Task: estimate the HSE06 on r²SCAN geometries result for interstitial H at the full screw dislocation core in GaAs in F-43m (Burgers vector 1/2⟨110⟩, line along ⟨110⟩, core structure: glide set, reconstructed with a double period, one defect per 16.0 Å of line) (remark: the same calculation in r2SCAN missed its lab check in Si).
Answer: binding energy to the dislocation (positive = attractive) at a Fermi level 0.17 eV above the VBM 1.39 eV and binding energy to the dislocation (positive = attractive) at a Fermi level 1.16 eV above the VBM 1.55 eV

Q: What does HSE06 on r²SCAN+rVV10 geometries give for perovskite KNbO3 ((111) film at +2% biaxial strain, space group Cm) (remark: not checked against measurements)?
A: The calculated band gap Eg is 3.75 eV.

Task: estimate the DFT (r2SCAN) result for 2 added Cl at a regular Si-Si bond near the nitridated SiO2/Si(001) interface (1.2 Å into the Si from interface 1) (remark: one site in one model; one charge is only metastable; the defect moves or rebonds away from this site; the same calculation in HSE06 missed its lab check).
Answer: Fermi energy relative to the Si VBM at which charge states +1 and 0 are equally stable -0.67 eV and Fermi energy relative to the Si VBM at which charge states 0 and -1 are equally stable 1.17 eV

Task: estimate the DFT (r2SCAN) result for gallium on the hafnium site near the interface of a-HfO2 on a-InGa3Zn2O8 (0.8 Å into the amorphous HfO2 from interface 2, at a site bonded to 6 O) (remark: one site in one model; shallow levels aren't counted).
Answer: energetically favored charge state with the Fermi level at the top of the valence band of amorphous InGa3Zn2O8 1 e and thermodynamically stable charge state for EF at the a-InGa3Zn2O8 CBM -1 e

Task: estimate the DD-r²SCAN result for Ir_{Zr} in monoclinic ZrO2 (net spin 3 μB at charge +2 and 2 μB at charge +1) (remark: the spin is unsure; the host also self-traps holes; such values missed their lab check).
Answer: vertical PL energy, valence band hole captured by the defect at q = +1 0.58 eV and optical ionization energy (vertical) for hole detrapping from charge +2 2.31 eV

Q: What does DFT (r2SCAN) give for an O atom (bonded to 1 In and 2 Ga; 2.82 Å from the defect) at an O vacancy with one H 2.1 Å away (charge -1; as H on metal; the missing O was bonded to 3 Ga; the metals nearest to the vacant site are Ga at 1.7 Å, In at 1.7 Å, Ga at 2.7 Å, Ga at 3.3 Å and Ga at 3.4 Å) in amorphous In-Ga oxide (In:Ga = 1:1) (remark: such values missed their lab check; a learned potential made the glass; metals trap two of the electrons, and in HSE06 such forms are almost never as stable as charge +1; includes a lasting rearrangement of the glass)?
A: The oxygen-17 quadrupolar coupling C_Q is 5.63 MHz and the EFG asymmetry parameter η is 0.48.

Q: What does DFT (r2SCAN) give for the recoil ejection of AlCl(OH2) from the surface of reconstructed OH-terminated amorphous Al2O3 surface with 3.6 HCl/nm² added (kick along the outward normal to the group AlCl(OH2) as a whole, which has 3 Al-O bonds to the surface and whose Al lies 1.47 Å below the highest atom, 1.11 nm² cell at 0 K) (remark: a learned potential made the glass; on a coarse k-mesh that may miss the band edges)?
A: The calculated pre-kick E_gap of the slab is 4.69 eV.

Q: What does PBEsol ΔSCF on r²SCAN+rVV10 geometries give for a Hf atom (in C4H13HfN2O; bonded to 2 N and O, and to 2 O of the surface) of the adsorbed product of the step O-Hf(NMe2)3* + H2O → O-Hf(NMe2)2(OH)* + HNMe2 (earlier: Hf(NMe2)4 binds at O-H and loses NMe2 as HNMe2) on amorphous HfO2 with 6.7 OH per nm² (coverage 0.84 per nm²) (remark: its lab check passed, but had no case like this; one small patch, and a learned potential made the glass; the product may have lower forms; less sure for a transition metal in a compound)?
A: The Hf 4f7/2 core-level shift with respect to the substrate line is -0.20 eV.

Q: What does PBEsol ΔSCF on r²SCAN+rVV10 geometries give for a C atom (in C5H5Mg; bonded to H, 2 C and Mg; one of 5 alike) of reacted MgCp2 (split into C5H5Mg (on Cu) and C5H5 (on Cu)) on adsorbate-free Cu (100) facet (coverage 0.99 per nm²) (remark: not checked against measurements; other products may be lower; a charge-transfer final state, so the main line may lie higher)?
A: The core-level C 1s binding-energy shift (relative to C bonded to H, 2 C and Mg in gaseous MgCp2, after adding the adsorbate-free surface's work function) is -0.90 eV.

Task: estimate the rev-vdW-DF2 result for CH3C(CH2)CH3 adsorbed on Al/Cu-terminated η2-CuAl(001) (axes b < c < a).
Answer: adsorption zero-point energy difference, adsorbed minus free state -0.01 eV, q_ads (Bader) -1.33 e, ΔΦ upon adsorption (1 adsorbate per 1.23 nm²) 0.16 eV and maximum harmonic vibrational wavenumber of the adsorbate 2961 1/cm

Q: What does LAK with a full core hole on r²SCAN geometries give for the mean spectrum of 8 random O atoms in a-InGaZnO (In:Ga:Zn = 10:1:1) (defect-free, quenched sample 7, 1 eV broadening, energy scale calibrated to ZnO's measured peak) (remark: not checked against measurements; a learned potential made the glass)?
A: The oxygen K-edge photoabsorption cross section at peak 1 of 2 is 0.88 Mb and the O K-edge absorption cross section at the 2nd of 2 peaks is 0.69 Mb.

Q: What does r²SCAN+rVV10 give for the reaction O-SiH3* + iPrOH → O-SiH2(OiPr)* + H2 (co-reactant's ligand exchange; following O-H* + SiH3(NiPr2) → O-SiH3* + HNiPr2; the grafted Si is bonded to one O of the surface) on α-cristobalite SiO2(101) with 4.9 single silanols per nm² (1.63 nm² cell)?
A: The highest occupied level of the slab relative to the vacuum level after the reaction and removal of any gaseous product is -7.34 eV, the lowest unoccupied eigenvalue of the final-state slab (E_vac = 0, any gas-phase product removed) is -1.18 eV and the outward dipole moment change Δμ per cell after the reaction step, relative to the surface before it, excluding any gas-phase product is 0.25 e Å.

Q: What does DFT (r2SCAN) give for P on Si's site with added H near the interface of SiO2 on the polar faces of 4H-SiC (3.2 Å into the 4H-SiC from interface 1, the Si face, (0001), of 4H-SiC against SiO2) (remark: one site in one model; not checked against measurements)?
A: The H binding energy at fixed charge state q = +1 (free-atom reference, positive = bound) is 0.23 eV, the H binding energy at fixed charge state q = 0 (free-atom reference, positive = bound) is 2.06 eV, the binding energy relative to an isolated H atom with the Fermi level at midgap of 4H-SiC (positive = bound) is 0.44 eV and the Eb vs. free H atom (EF = Ec of 4H-SiC, > 0 if bound) is 1.74 eV.

Task: estimate the DFT (r2SCAN) result for substitutional F at the O site in amorphous InGaZnO4 (at an O site originally bonded to Ga at 1.86 Å, Zn at 1.97 Å, In at 2.21 Å) (remark: a learned potential made the glass; not checked against measurements; one site in one model; includes a lasting rearrangement of the glass).
Answer: Fermi level, counted upwards from the conduction band minimum, at which the ion takes two electrons and parts into a neutral O vacancy and a distant ion (charge +1) 0.74 eV

Task: estimate the r²SCAN+rVV10 result for antipolar Pbca-Hf0.25Zr0.75O2 with 6.25% of the host cations replaced by scandium and 1.56% of the oxygen sites left vacant to compensate (stress-free, one quasi-random Zr23Hf7Sc2O63 cell).
Answer: cell volume normalized per cation site 33.49 Å3

Q: What does rev-vdW-DF2 give for the reaction HfH(cyclo[CCHCHCHCH])Cp(NH)Cl* → Hf(cyclo[CCHCHCHCH])Cp(NH)Cl* + H* on Hf/N-terminated HfN(100) (remark: this method missed its lab check; the saddle has no imaginary mode on a rigid slab)?
A: The activation energy (Ea) relative to the adsorbed reactant state is 0.95 eV.